Calculated properties

* KSnSb [P6₃mc]: r2SCAN+rVV10 phonon thermal conductivity κ_ph in the direction where it is highest, from the Boltzmann equation with r2SCAN at 300 K 2.79 W/(m·K)
* Sr₃As₄ [Fdd2]: r²SCAN phonon thermal conductivity κ_ph in the direction where it is highest, from the Boltzmann equation with r2SCAN at 300 K 1.73 W/(m·K)
* CsErZnTe3 [Cmcm]: r2SCAN+rVV10 phonon thermal conductivity κ_ph in the direction where it is highest, from the Boltzmann equation with r2SCAN at 300 K 1.90 W/(m·K)
* Ag₂CdGeTe₄ [I4̄]: r²SCAN phonon thermal conductivity κ_ph in the direction where it is highest, from the Boltzmann equation with r2SCAN at 300 K 1.11 W/(m·K)
* CdAlSbTe [Pmn2₁], temperature: 300: r²SCAN phonon thermal conductivity κ_ph in the direction where it is highest, from the Boltzmann equation with r2SCAN at 300 K 6.94 W/(m·K), average LTC at 300 K excluding isotope scattering, from r2SCAN Boltzmann transport calculations 5.66 W/(m·K), four-phonon scattering fraction for heat-carrying modes at 300 K from the Boltzmann transport equation with r2SCAN 15.8 %, cutoff MFP giving half of the total lattice thermal conductivity at 300 K by the BTE with the r2SCAN meta-GGA 174.5 nm, κ_L along a at 300 K (BTE, r2SCAN) 6.94 W/(m·K), κ_ph(300 K) parallel to b from the Peierls–Boltzmann equation at the r²SCAN level 4.40 W/(m·K)
* Ga2SiS [I-42d]: r²SCAN phonon thermal conductivity κ_ph in the direction where it is highest, from the Boltzmann equation with r2SCAN at 300 K 13.41 W/(m·K)
* forsterite (magnesium orthosilicate): r²SCAN phonon thermal conductivity κ_ph in the direction where it is highest, from the Boltzmann equation with r2SCAN at 300 K 13.97 W/(m·K)
* hexagonal gallium phosphide, temperature: 300, grain: 1: r²SCAN phonon thermal conductivity κ_ph in the direction where it is highest, from the Boltzmann equation with r2SCAN at 300 K 111.39 W/(m·K), average LTC at 300 K excluding isotope scattering, from r2SCAN Boltzmann transport calculations 120.03 W/(m·K), four-phonon scattering fraction for heat-carrying modes at 300 K from the Boltzmann transport equation with r2SCAN 18.9 %, cutoff MFP giving half of the total lattice thermal conductivity at 300 K by the BTE with the r2SCAN meta-GGA 1080.8 nm, κ_L along a at 300 K (BTE, r2SCAN) 111.39 W/(m·K), κ_ph(300 K) parallel to b from the Peierls–Boltzmann equation at the r²SCAN level 111.39 W/(m·K); vs observed: GaP (F-43m): thermal conductivity = 0.8 W/(cm K)
* Ni₃Ga₇ [Im3̄m], temperature: 300: r²SCAN (remark: without scattering by electrons; metallic, and in good metals electrons carry most of the heat; the lattice part leaves out scattering by electrons, so may be too high) phonon thermal conductivity κ_ph in the direction where it is highest, from the Boltzmann equation with r2SCAN at 300 K 2.76 W/(m·K), average LTC at 300 K excluding isotope scattering, from r2SCAN Boltzmann transport calculations 2.77 W/(m·K), κ_L along a at 300 K (BTE, r2SCAN) 2.76 W/(m·K), κ_ph(300 K) parallel to b from the Peierls–Boltzmann equation at the r²SCAN level 2.76 W/(m·K), lattice thermal conductivity along [001] at 300 K obtained by solving the BTE with r2SCAN force constants 2.76 W/(m·K)
* Mg₂CdZnS₄ [I4̄2m]: r²SCAN phonon thermal conductivity κ_ph in the direction where it is highest, from the Boltzmann equation with r2SCAN at 300 K 10.92 W/(m·K)
* NaInSn₂ [P2₁2₁2₁]: r²SCAN phonon thermal conductivity κ_ph in the direction where it is highest, from the Boltzmann equation with r2SCAN at 300 K 1.05 W/(m·K)
* HfGeO4 [I41/a]: r2SCAN+rVV10 phonon thermal conductivity κ_ph in the direction where it is highest, from the Boltzmann equation with r2SCAN at 300 K 14.58 W/(m·K)